We ran RPBE//r²SCAN+rVV10 on the reaction O-H* + AlMe2Cl → O-AlMeCl* + CH4 (first ligand exchange) on amorphous Ta2O5 surface with an OH density of 4.7 nm⁻² (1.27 nm² supercell) (remark: not checked against measurements; one patch of a glass that a learned potential made; other bonds change too) and found that its reactant adsorption energy (negative if bound) is -1.23 eV.

We ran HSE06-D3(BJ)//r²SCAN+rVV10 on the reaction Si2H6(g) → Si2H5* + H* (dissociative adsorption) at the two atoms of one dimer (bare Si and bare Si) on clean Si(001)-2x1 with its in-plane lattice constant changed by −3.0% (2.22 nm² supercell) (remark: not checked against measurements) and found that its reactant adsorption energy (negative if bound) is -0.84 eV and its reaction energy from separated reactants to product is -2.71 eV.

We ran ωB97M-V//r²SCAN+rVV10 on the reaction (O)2Al(OiPr)* + H2O → (O)2Al(OH)* + iPrOH (co-reactant's ligand exchange; following O-H* + AlMe2(OiPr) → O-AlMe(OiPr)* + CH4 and then O-H* + O-AlMe(OiPr)* → (O)2Al(OiPr)* + CH4; the grafted Al is bonded to one Al, two O and one OH of the surface) on (0001)-oriented α-Al2O3 with a hydroxylated surface, 15.3 bridge-bonded OH per nm² (1.37 nm² supercell) (remark: not checked against measurements) and found that its reactant adsorption energy (negative if bound) is -0.74 eV, its net reaction energy including product desorption, from separated reactants to separated products is 0.18 eV, its E_rxn with the gaseous product still adsorbed, relative to the separated reactants is -0.56 eV and its product desorption energy is 0.74 eV.

We ran r²SCAN+rVV10 on the reaction Zr-O-H* + HfCl4 → Zr-O-HfCl3* + HCl (next cycle's ligand exchange; following O-H* + ZrCl4 → O-ZrCl3* + HCl and then O-ZrCl3* + H2O → O-ZrCl2(OH)* + HCl and then O-ZrCl2(OH)* + H2O → O-ZrCl(OH)2* + HCl and then O-ZrCl(OH)2* + H2O → O-Zr(OH)3* + HCl; the grafted Zr is bonded to one O and one OH of the surface) on hydroxylated (101) surface of α-cristobalite SiO2, 4.9 OH nm⁻², all single silanols (1.63 nm² supercell) (remark: not checked against measurements) and found that its reactant adsorption energy (negative if bound) is -2.10 eV, its net reaction energy including product desorption, from separated reactants to separated products is -0.65 eV, its reaction energy from separated reactants to separated products, best site found is -0.73 eV, its E_rxn with the gaseous product still adsorbed, relative to the separated reactants is -0.88 eV and its product desorption energy is 0.23 eV.

We ran HSE06-D3(BJ)//r²SCAN+rVV10 on the reaction C3H8(g) → CH(CH3)2* + H* (dissociative adsorption; CH(CH3)2 goes to the Si atom and H to the C atom) at an atom of a step's edge and a top atom bonded to it (bare Si and bare C) on otherwise hydrogen-covered (000-1) face of 4H-SiC with bilayer steps (2.62 nm² supercell) (remark: not checked against measurements) and found that its reactant adsorption energy (negative if bound) is -0.46 eV and its reaction energy from separated reactants to product is -2.38 eV.

We ran ωB97M-V//r²SCAN+rVV10 on the reaction N-GaMe2* + H → N-GaMe(CH2)* + H2 (hydrogen abstraction by a radical; following N-H* + GaMe3 → N-GaMe2* + CH4; the grafted Ga is bonded to one N and one NH2 of the surface) on GaN(10-10) with adsorbed NH2 (one per top Ga) and H (one per top N) (0.99 nm² supercell) (remark: not checked against measurements) and found that its reactant adsorption energy (negative if bound) is 0.02 eV, its net reaction energy including product desorption, from separated reactants to separated products is -0.09 eV, its reaction energy from separated reactants to separated products, best site found is -0.15 eV, its E_rxn with the gaseous product still adsorbed, relative to the separated reactants is -0.16 eV and its product desorption energy is 0.07 eV.

When the reaction O-Hf(C5H5)(NMe2)2* + H2O → O-Hf(C5H5)(NMe2)(OH)* + HNMe2 (co-reactant's ligand exchange; following O-H* + HfCp(NMe2)3 → O-Hf(C5H5)(NMe2)2* + HNMe2; the grafted Hf is bonded to two O and one OH of the surface) on hydroxylated monoclinic HfO2(001), with 7.6 bridging OH per nm² (1.06 nm² cell) is calculated with ωB97M-V//r²SCAN+rVV10 (remark: not checked against measurements), the reactant adsorption energy (negative if bound) is -0.95 eV, the net reaction energy including product desorption, from separated reactants to separated products is -0.38 eV, the reaction energy from separated reactants to separated products, best site found is -1.20 eV, the E_rxn with the gaseous product still adsorbed, relative to the separated reactants is -1.29 eV and the product desorption energy is 0.91 eV.

We ran RPBE//r²SCAN+rVV10 on the etch step CHF3(g) → CHF2 (on 1 O and 1 Ti) + F (on 1 Ti) (CHF3 breaking its C-F bond) on anatase TiO2(101) without adsorbates (1.16 nm² supercell) (remark: not checked against measurements) and found that its reactant adsorption energy before reaction (negative means binding) is 0.13 eV and its reaction energy relative to the separated reactants is -0.45 eV.

When the etch step (*Si)SiF3 + HF(g) → *SiH + SiF4(g) (HF breaking the last Si-Si back bond; once the site has reacted with 2 HF) on dimerized Si0.5Ge0.5(100)-(2×1) with all dimer atoms singly capped by hydrogen (reactant geometry at the Si center: r(Si-F) = 1.58, 1.59, 1.59 Å, r(Si-Si) = 2.33 Å, the 2.33 Å bond dissociates, in-plane cell area 1.22 nm²) is calculated with HSE06-D3(BJ)//r²SCAN+rVV10 with a CCSD(T) cluster correction (remark: not checked against measurements; one random arrangement of the alloy), the E_ads of the reactant (negative if bound) is -0.21 eV.

When the etch step (*C)3CH + H2O(g) → (*C)3C(OH) + H2(g) (H2O replacing H) on diamond(111), with one H on each top C atom (0.88 nm² supercell) is calculated with HSE06-D3(BJ)//r²SCAN+rVV10 with a CCSD(T) cluster correction (remark: not checked against measurements), the reactant adsorption energy before reaction (negative means binding) is -0.10 eV, the reaction energy ΔE = E(separated products) − E(separated reactants) is 0.93 eV, the energy change from the separated reactants to the products as adsorbed, desorption not included is 0.86 eV and the E_des of the gaseous product is 0.06 eV.

When the ligand transfer O* + Hacac → O-H* + acac*, which hands acac to a top Zn atom (originally bonded to 3 O) on clean w-ZnO(10-10) (1.34 nm² supercell) is calculated with RPBE//r²SCAN+rVV10 (remark: not checked against measurements), the reactant adsorption energy before reaction (negative means binding) is -0.03 eV, the reaction energy relative to the separated reactants is -0.54 eV and the reaction energy (from the separated reactants to the product, in the surface's lowest form found) is -1.08 eV.

We ran ωB97M-V//r²SCAN+rVV10 on the reaction O-H* + Hf(NMe2)4 → O-Hf(NMe2)3* + HNMe2 (first ligand exchange) on GaAs(110) with adsorbed OH (one per top Ga) and H (one per top As) (1.35 nm² supercell) (remark: not checked against measurements) and found that its reactant adsorption energy (negative if bound) is -1.23 eV, its net reaction energy including product desorption, from separated reactants to separated products is -1.42 eV, its E_rxn with the gaseous product still adsorbed, relative to the separated reactants is -2.14 eV and its product desorption energy is 0.72 eV.

We ran rev-vdW-DF2//r²SCAN+rVV10 on the reaction O-H* + MoO2Cl2 → O-MoO2Cl* + HCl (first ligand exchange) on hydroxylated hexagonal La2O3(0001), with 10.0 OH per nm² (1.20 nm² cell) (remark: not checked against measurements; a more strongly bound state lies off this path; other bonds change too) and found that its reactant adsorption energy (negative if bound) is -2.48 eV.

When the etch step (*Ge)(*GeH)2GeH + HBr(g) → (*Ge)(*GeH)GeHBr + *GeH2 (HBr breaking the Ge-Ge chain bond) on H-terminated Ge(110) (one H per surface Ge atom) (cell area 1.36 nm²) is calculated with HSE06-D3(BJ)//r²SCAN+rVV10 with a ωB97M-V cluster correction (remark: not checked against measurements), the E_ads of the reactant (negative if bound) is -0.16 eV and the product energy relative to the separated reactants is 0.18 eV.

We ran r²SCAN+rVV10 on the reaction SiH3CH3(g) → SiH2CH3* + H* (dissociative adsorption) at the two atoms of one dimer (bare Si and bare Si) on clean Si(001)-2×1 with one Ga atom just underneath the site (2.36 nm² supercell) (remark: not checked against measurements) and found that its reactant adsorption energy (negative if bound) is -0.60 eV and its reaction energy from separated reactants to product is -2.31 eV.

We ran HSE06-D3(BJ)//r²SCAN+rVV10 on the reaction PH3(g) → PH2* + H* (dissociative adsorption; PH2 goes to the Si atom and H to the Sn atom) at the two atoms of one dimer (bare Si and bare Sn) on clean Si(001)-(2×1) surface (2.36 nm² supercell) (remark: not checked against measurements) and found that its reactant adsorption energy (negative if bound) is -1.54 eV, its reaction energy from separated reactants to product is -1.64 eV and its best-site reaction energy, separated reactants to product (best of the sites found) is -1.71 eV.

When the ligand transfer F* + AlH(CH3)2 → H* + AlF(CH3)2, which hands H to a top Ga atom (originally bonded to 3 F and 2 O) on fluorinated β-Ga2O3(010), with 11.6 F per nm² (1.37 nm² cell) is calculated with HSE06-D3(BJ)//r²SCAN+rVV10 (remark: not checked against measurements; the surface is metastable, as it has a lower form), the reactant adsorption energy before reaction (negative means binding) is -2.75 eV, the reaction energy ΔE = E(separated products) − E(separated reactants) is -1.29 eV, the energy change from the separated reactants to the products as adsorbed, desorption not included is -2.43 eV and the E_des of the gaseous product is 1.14 eV.

When the etch step (*N)2(*NH)Si(SH) + HF(g) → (*N)2(*NH)SiF + H2S(g) (HF replacing SH) on NH2/NH-terminated β-Si3N4(0001) (6.0 NH2/nm², 6.0 NH/nm²) (cell area 1.50 nm²) is calculated with RPBE//r²SCAN+rVV10 (remark: not checked against measurements), the E_ads of the reactant (negative if bound) is -0.23 eV, the reaction energy ΔE_r (free reactants → free products) is -1.09 eV, the energy of reaction from infinitely separated reactants to surface-bound products prior to desorption is -1.10 eV and the desorption energy of the gas-phase product is 0.01 eV.

We ran rev-vdW-DF2//r²SCAN+rVV10 on the reaction B(C2H5)3(g) → B(C2H5)2* + C2H5* (dissociative adsorption; B(C2H5)2 goes to the N atom and C2H5 to the In atom) at two bonded surface atoms (bare In and bare N) on InN(10-10) clean surface (1.61 nm² supercell) (remark: not checked against measurements) and found that its reactant adsorption energy (negative if bound) is -1.58 eV and its reaction energy from separated reactants to product is -2.59 eV.